DFT results

Calculations on MoCr₅ (C2/m, no. 12) with PET-OMat-S (machine-learned potential) yield a volume of 12 Å3/atom.

With vdW-DF-cx, we obtain for ZrSb₂O₆F₂ (P3̄m1, no. 164) a volume of 15 Å3/atom.

With DFT-HSE06, we obtain for LaLuS₃ (Pnma, no. 62) a volume of 24 Å3/atom.

With rev-vdW-DF2, we obtain for TaRu₂Pt (I4̄m2, no. 119) (remark: doubtful: it includes the strain energy of another functional's geometry) a formation energy per atom of -0.4 eV/atom.

With DFT-r2SCAN, we obtain for Rb₂K₃AuO₂Te (Pmm2, no. 25) (at the lattice parameters of Rb₂K₃AgO₂Te) (remark: without LO-TO splitting) a highest-frequency Γ mode without LO–TO splitting of 583 cm⁻¹.

Calculations on La₂NiP₂ (I4/mmm, no. 139) with DFT-PBEsol yield a mean density of states in a window of roughly ±0.2 eV centred on E_F of 0.291 states/eV per atom.

Calculations on LaYBi₂O₄Se₂ (Amm2, no. 38) with DFT-r2SCAN yield an average distance between Y and its 4 nearest neighbours of 2.262 Å.

Calculations on Ti₃AuN (Pm3̄m, no. 221) with MS1 yield a mean density of states in a window of roughly ±0.2 eV centred on E_F of 0.717 states/eV per atom, a spin polarization P close to the Fermi level of 56.94 % and a largest local magnetic moment (spin contribution) of 0.293 μB.

With DFT-r2SCAN, we obtain for RbBa₂AgBr₆ (R3, no. 146) a frequency of the lowest Γ-point optical mode (negative values denote imaginary frequencies) of 33.97 cm⁻¹, a direction-averaged optical dielectric constant of 2.896, a n_avg (long-wavelength limit, mean over directions) of 1.702 and a n_e − n_o of -0.013.

Calculations on Cu3Au-type Pt₃In (+1.6% biaxial strain in (111), no Poisson relaxation) with DFT-r2SCAN (remark: without LO-TO splitting) yield a highest-frequency Γ mode without LO–TO splitting of 168 cm⁻¹.

Calculations on CuSnF₆ (P1̄, no. 2) (-3% uniaxial strain parallel to [010]) with r²SCAN+rVV10 yield a largest local magnetic moment (spin contribution) of 0.816 μB, an energy relative to the unstrained structure of 1.344 meV atom⁻¹ and a uniaxial normal stress (compression negative) of -1.181 GPa.

Calculations on Ni₄BP (P4/mmm, no. 123) with DFT-PBEsol yield an elastic stiffness constant C33 of 308.6 GPa, an elastic stiffness constant C44 of 59.01 GPa, a Drude plasma energy ħω_p averaged over directions of 5.960 eV, an in-plane Drude plasma frequency of 5.353 eV, a ħω_p,c of 7.018 eV and a product of resistivity and electron mean free path, averaged over directions of 8.084 10⁻¹⁶ Ω m².